Computed values

| crystal | system | functional | remark | initial-state ΔBE(O 1s) vs. the O mean in the defect-free film [eV] | initial-state chemical shift of the O 1s XPS binding energy from the same atom's defect-free value [eV] |
|---|---|---|---|---|---|
| amorphous indium gallium zinc oxide with an atomic ratio of In:Ga:Zn = 1:3:2 | O atom (bonded to 2 Ga and 1 Zn; 2.50 Å from the defect) at an O vacancy holding one H (charge -1; as H on metal; the missing O was bonded to 2 In, 1 Ga and 1 Zn; nearest metals In at 2.0 Å, In at 2.2 Å, Ga at 2.2 Å, Zn at 2.3 Å and Ga at 3.5 Å) | r²SCAN | not checked against measurements; a learned potential made the glass; metals trap two of the electrons, and in HSE06 such forms are almost never as stable as charge +1; without the cell's charged background, about 0.2 eV higher per unit of positive charge; with the core hole its sign may differ | -0.15 | 0.17 |
| amorphous InGaZnO4 of low density (5.24 g/cm³) | O atom (bonded to 2 Ga and 1 Zn; 3.11 Å from the defect) at interstitial H (charge -1; as a hydroxyl; nearest metals Zn at 2.4 Å, Ga at 2.6 Å, In at 2.6 Å, In at 2.7 Å and Ga at 2.9 Å) | r²SCAN | not checked against measurements; a learned potential made the glass; metals trap two of the electrons, and in HSE06 such forms are almost never as stable as charge +1; without the cell's charged background, about 0.2 eV higher per unit of positive charge; with the core hole its sign may differ | 0.27 | 0.23 |
| amorphous indium gallium zinc oxide with an atomic ratio of In:Ga:Zn = 1:1:4 | O atom (bonded to 1 Ga and 2 Zn; 3.27 Å from the defect) at an O vacancy holding one H (charge -1; as H on metal; the missing O was bonded to 4 Zn; nearest metals Zn at 1.9 Å, Zn at 2.1 Å, Zn at 2.1 Å, Zn at 2.8 Å and Zn at 3.0 Å) | r²SCAN | not checked against measurements; a learned potential made the glass; it may ionize in a larger cell; metals trap two of the electrons, and in HSE06 such forms are almost never as stable as charge +1; without the cell's charged background, about 0.2 eV higher per unit of positive charge; with the core hole its sign may differ | -0.15 | 0.05 |
| amorphous form of In$_2$O$_3$ | O atom (bonded to 4 In; 2.89 Å from the defect) at an O vacancy holding one H (charge +1; as H on metal; the missing O was bonded to 3 In; nearest metals In at 1.6 Å, In at 2.2 Å, In at 2.4 Å, In at 3.1 Å and In at 3.8 Å) | r²SCAN | not checked against measurements; a learned potential made the glass; includes a lasting rearrangement of the glass; without the cell's charged background, about 0.2 eV higher per unit of positive charge; with the core hole its sign may differ | -0.12 | -0.51 |
| amorphous indium gallium zinc oxide with an atomic ratio of In:Ga:Zn = 1:1:2 | O atom (bonded to 1 Ga and 2 Zn; 3.94 Å from the defect) at an O vacancy holding one H (charge +1; as H on metal; the missing O was bonded to 1 In, 1 Ga and 1 Zn; nearest metals Ga at 1.6 Å, In at 2.1 Å, Zn at 2.4 Å, Zn at 3.2 Å and Zn at 3.3 Å) | r²SCAN | not checked against measurements; a learned potential made the glass; without the cell's charged background, about 0.2 eV higher per unit of positive charge; with the core hole its sign may differ | -0.54 | -0.03 |
| amorphous indium gallium zinc oxide with an atomic ratio of In:Ga:Zn = 3:1:2 | O atom (bonded to 1 Ga and 3 Zn; to 1 Ga and 2 Zn without the defect; 3.96 Å from the defect) at an O vacancy (charge +2; the missing O was bonded to 1 In and 3 Zn; nearest metals Zn at 2.2 Å, In at 2.3 Å, Zn at 2.5 Å, Zn at 2.5 Å and Zn at 3.4 Å) | r²SCAN | not checked against measurements; a learned potential made the glass; without the cell's charged background, about 0.2 eV higher per unit of positive charge; with the core hole its sign may differ | 0.69 | 0.56 |
| amorphous In-Ga oxide (In:Ga = 1:2) | O atom (bonded to 2 In and 2 Ga; 3.72 Å from the defect) at interstitial H (charge -1; as H on metal; nearest metals In at 1.9 Å, In at 1.9 Å, Ga at 2.7 Å, Ga at 2.8 Å and Ga at 3.3 Å) | r²SCAN | not checked against measurements; a learned potential made the glass; usually not the lowest form at this charge; without the cell's charged background, about 0.2 eV higher per unit of positive charge; with the core hole its sign may differ | -0.07 | -0.23 |
| amorphous In-Ga-Zn oxide (In:Ga:Zn = 1:3:6) | O atom (bonded to 1 Ga and 3 Zn; 3.95 Å from the defect) at interstitial H (charge +1; as a hydroxyl; nearest metals Zn at 2.5 Å, Zn at 2.7 Å, In at 2.7 Å, Zn at 2.7 Å and Ga at 2.8 Å) | r²SCAN | not checked against measurements; a learned potential made the glass; includes a lasting rearrangement of the glass; without the cell's charged background, about 0.2 eV higher per unit of positive charge; with the core hole its sign may differ | -0.20 | -0.10 |
| amorphous In-Ga-Zn oxide (In:Ga:Zn = 4:2:3) | O atom (bonded to 1 Ga and 2 Zn; 2.65 Å from the defect) at interstitial H (charge -1; as H on metal; nearest metals Zn at 1.7 Å, In at 2.0 Å, Zn at 2.4 Å, Ga at 3.2 Å and In at 3.2 Å) | r²SCAN | not checked against measurements; a learned potential made the glass; usually not the lowest form at this charge; without the cell's charged background, about 0.2 eV higher per unit of positive charge; with the core hole its sign may differ | -0.67 | -0.29 |
| amorphous indium-zinc oxide (5:1 In:Zn) | O atom (bonded to 2 In and 2 Zn; 3.62 Å from the defect) at an O vacancy (charge 0; the missing O was bonded to 4 In; nearest metals In at 1.8 Å, In at 2.0 Å, In at 2.8 Å, In at 2.8 Å and In at 3.7 Å) | r²SCAN | not checked against measurements; a learned potential made the glass; the structure isn't a minimum in HSE06; it may ionize in a larger cell; includes a lasting rearrangement of the glass; with the core hole its sign may differ | 0.12 | -0.26 |
| amorphous indium gallium zinc oxide with an atomic ratio of In:Ga:Zn = 2:1:1 | O atom (bonded to 3 In and 1 Zn; 2.83 Å from the defect) at an O vacancy (charge +2; the missing O was bonded to 4 In; nearest metals In at 2.1 Å, In at 2.2 Å, In at 2.6 Å, In at 2.9 Å and In at 3.5 Å) | r²SCAN | not checked against measurements; a learned potential made the glass; without the cell's charged background, about 0.2 eV higher per unit of positive charge; with the core hole its sign may differ | 0.43 | 0.16 |
| amorphous indium-zinc oxide (1:2 In:Zn) | O atom (bonded to 1 In and 3 Zn; 2.74 Å from the defect) at an O vacancy holding two H (charge +2; as one H on metal and a hydroxyl; the missing O was bonded to 2 In and 2 Zn; nearest metals Zn at 1.9 Å, In at 2.0 Å, In at 2.3 Å, Zn at 3.0 Å and Zn at 3.5 Å) | r²SCAN | not checked against measurements; a learned potential made the glass; without the cell's charged background, about 0.2 eV higher per unit of positive charge; with the core hole its sign may differ | 0.31 | 0.24 |
| amorphous indium-zinc oxide (1:1 In:Zn) | O atom (bonded to 2 In and 2 Zn; 2.78 Å from the defect) at an O vacancy holding one H (charge +1; as H on metal; the missing O was bonded to 1 In and 3 Zn; nearest metals Zn at 1.9 Å, Zn at 2.0 Å, Zn at 2.2 Å, In at 2.4 Å and Zn at 3.0 Å) | r²SCAN | not checked against measurements; a learned potential made the glass; without the cell's charged background, about 0.2 eV higher per unit of positive charge; with the core hole its sign may differ | 0.15 | 0.20 |
| amorphous In-Ga-Zn oxide (In:Ga:Zn = 2:1:2) | O atom (bonded to 1 In, 1 Ga and 2 Zn; 3.45 Å from the defect) at interstitial H (charge -1; as a hydroxyl; nearest metals Ga at 2.5 Å, Ga at 2.6 Å, Zn at 2.7 Å, Zn at 2.7 Å and Zn at 3.0 Å) | r²SCAN | not checked against measurements; a learned potential made the glass; it may ionize in a larger cell; metals trap two of the electrons, and in HSE06 such forms are almost never as stable as charge +1; includes a lasting rearrangement of the glass; without the cell's charged background, about 0.2 eV higher per unit of positive charge; with the core hole its sign may differ | 0.18 | -0.29 |
| amorphous In-Ga-Zn oxide (In:Ga:Zn = 5:1:3) | O atom (bonded to 3 In and 1 Ga; 2.50 Å from the defect) at interstitial H (charge -1; as H on metal; nearest metals In at 1.9 Å, In at 2.1 Å, Ga at 2.2 Å, Zn at 3.0 Å and Zn at 3.1 Å) | r²SCAN | not checked against measurements; a learned potential made the glass; usually not the lowest form at this charge; without the cell's charged background, about 0.2 eV higher per unit of positive charge; with the core hole its sign may differ | 0.32 | -0.19 |
| amorphous gallium-zinc oxide (1:2 Ga:Zn) | O atom (bonded to 1 Ga and 3 Zn; 2.78 Å from the defect) at interstitial H (charge -1; as a hydroxyl; nearest metals Zn at 2.4 Å, Ga at 2.4 Å, Zn at 2.4 Å, Zn at 2.7 Å and Zn at 2.7 Å) | r²SCAN | not checked against measurements; a learned potential made the glass; metals trap two of the electrons, and in HSE06 such forms are almost never as stable as charge +1; without the cell's charged background, about 0.2 eV higher per unit of positive charge; with the core hole its sign may differ | -0.29 | -0.23 |
| amorphous form of Ga$_2$O$_3$ | O atom (bonded to 3 Ga; 3.37 Å from the defect) at an O vacancy holding two H (charge 0; as two H on metals; the missing O was bonded to 4 Ga; nearest metals Ga at 1.8 Å, Ga at 2.1 Å, Ga at 2.2 Å, Ga at 2.3 Å and Ga at 3.2 Å) | r²SCAN | not checked against measurements; a learned potential made the glass; with the core hole its sign may differ | -0.10 | 0.18 |
| amorphous In-Zn oxide (In:Zn = 2:1) | O atom (bonded to 3 In and 1 Zn; 2.68 Å from the defect) at an O vacancy holding one H (charge -1; as H on metal; the missing O was bonded to 3 In and 1 Zn; nearest metals In at 1.8 Å, In at 2.0 Å, Zn at 2.1 Å, In at 3.2 Å and In at 3.4 Å) | r²SCAN | not checked against measurements; a learned potential made the glass; it may ionize in a larger cell; metals trap two of the electrons, and in HSE06 such forms are almost never as stable as charge +1; includes a lasting rearrangement of the glass; without the cell's charged background, about 0.2 eV higher per unit of positive charge; with the core hole its sign may differ | 0.12 | -0.28 |
| amorphous indium gallium zinc oxide with an atomic ratio of In:Ga:Zn = 2:3:1 | O atom (bonded to 1 In, 1 Ga and 1 Zn; to 2 In, 1 Ga and 1 Zn without the defect; 2.98 Å from the defect) at an O vacancy (charge 0; the missing O was bonded to 1 In, 1 Ga and 1 Zn; nearest metals Ga at 1.4 Å, Zn at 2.0 Å, In at 2.0 Å, In at 3.3 Å and Zn at 3.4 Å) | r²SCAN | not checked against measurements; a learned potential made the glass; with the core hole its sign may differ | -0.47 | -0.13 |
| amorphous gallium-zinc oxide (2:1 Ga:Zn) | O atom (bonded to 1 Ga and 2 Zn; 3.28 Å from the defect) at an O vacancy (charge +2; the missing O was bonded to 3 Ga; nearest metals Ga at 2.2 Å, Ga at 2.2 Å, Ga at 2.8 Å, Ga at 3.3 Å and Zn at 3.4 Å) | r²SCAN | not checked against measurements; a learned potential made the glass; includes a lasting rearrangement of the glass; without the cell's charged background, about 0.2 eV higher per unit of positive charge; with the core hole its sign may differ | -0.67 | -0.07 |
| amorphous indium-gallium oxide (3:1 In:Ga) | O atom (bonded to 4 In; to 3 In without the defect; 3.96 Å from the defect) at an O vacancy (charge 0; the missing O was bonded to 4 In; nearest metals In at 1.9 Å, In at 2.1 Å, In at 2.3 Å, In at 3.0 Å and Ga at 3.2 Å) | r²SCAN | not checked against measurements; a learned potential made the glass; it may ionize in a larger cell; with the core hole its sign may differ | -0.34 | 0.02 |